Mg2B (P-3m1, no. 164) was studied in DFT (r2SCAN), where its spin polarisation of the current, negative for the minority spin equals 0.00 %, its lowest plasma frequency of any direction equals 5.27 eV, its highest plasma frequency of any direction equals 6.26 eV, its resistivity times mean free path equals 13.1 10⁻¹⁶ Ω m², its resistivity times mean free path, along the best axis equals 12.1 10⁻¹⁶ Ω m² and its resistivity times mean free path, along the worst axis equals 15.8 10⁻¹⁶ Ω m².

Within DFT (r2SCAN), SrPd5Ge2 (Immm, no. 71) is found to have a phonon-limited resistivity at 300 K along the best direction in r2SCAN, with any correction for spin-orbit coupling of 12.52 μΩ cm.

GaGeO3 (P-31m, no. 162) was studied in DFT (r2SCAN), where its magnetic moment equals 0.00 μB/atom.

delta-FeAl3Si2 (Pbcn, no. 60) was studied in isotropic Eliashberg theory in r²SCAN, where its superconducting temperature by isotropic Eliashberg theory equals 2.1 K.

Within DFT (r2SCAN), Sc7ZrN8 (Fm-3m) is found to have a magnetic moment of 0.00 μB/atom.

Within DFT (r2SCAN), the (001) surface of CaNiIn3 (Pnma) (no spin) is found to have a surface energy of 0.93 J/m2.

Rb2Ta4O11 (R-3c, no. 167) was studied in r²SCANh, where its volume equals 12.6 Å³/atom.

Within Eliashberg theory (on r²SCAN's linear response, with PBEsol's spin-orbit correction), ordered Hf0.5Zr2.5N2 (C2/m, no. 12) is found to have a coherence length without defects in r2SCAN, with any correction for spin-orbit coupling of 96 nm, a product of λ and the phonons' mean square energy in r2SCAN, with any correction for spin-orbit coupling of 642 meV² and a logarithmic mean energy of the phonons that couple in r2SCAN, with any correction for spin-orbit coupling of 22.5 meV.

AgPbI3 (Cmc21) was studied in HSE06+D3, where its computed band gap equals 3.03 eV.

Within Boltzmann equation in r²SCAN, with Sc's mass set to 167.3, Sc2GeO5 (P21/c, no. 14) (temperature: 300, mass of: Sc, mass: 167.3) is found to have a mean lattice thermal conductivity at 300 K by the Boltzmann equation in r2SCAN, with one element's mass changed of 1.49 W/(m K), a lattice thermal conductivity in its best direction at 300 K by the Boltzmann equation in r2SCAN, with one element's mass changed of 1.59 W/(m K), a lattice thermal conductivity in its worst direction at 300 K by the Boltzmann equation in r2SCAN, with one element's mass changed of 1.38 W/(m K), a ratio of the best direction's lattice thermal conductivity to the worst's at 300 K by the Boltzmann equation in r2SCAN, with one element's mass changed of 1.15, a mean lattice thermal conductivity with one isotope of each element at 300 K by the Boltzmann equation in r2SCAN, with one element's mass changed of 1.49 W/(m K) and a mean width of the phonons, as a share of their frequency, at 300 K by the Boltzmann equation in r2SCAN, with one element's mass changed of 4.97 %.

Within DFT (r2SCAN), Sc2Cd3In3 (Pmmm, no. 47) is found to have a density of 7.36 g/cm³, an energy above competing phases of -3 meV/atom, a cohesive energy of 2.67 eV/atom and a states at Fermi level of 0.45 per eV per atom.

Within linear response in r²SCAN, MgSc2S3 (P-3m1) is found to have an electron-phonon coupling λ in r2SCAN of 0.57.

Within G0W0 with the Bethe-Salpeter equation (from r²SCAN), delafossite AgScO2 (R-3m) is found to have an energy of the lowest direct exciton by G0W0 and the Bethe-Salpeter equation of 4.02 eV and a computed binding energy of the exciton that the optical gap counts of 0.33 eV.

Within HSE06, of the electrons alone, at long wavelengths, Sr2SnO4 (Cmce, no. 64) is found to have a birefringence of 0.018 and a refractive index of 1.868.

cubic ScB12 was studied in DFT (r2SCAN), where its formation energy equals -0.23 eV/atom.

Ag3TaTe4 (P-43m, no. 215) was studied in DFT (r2SCAN), where its electronic permittivity by r2SCAN equals 6.73.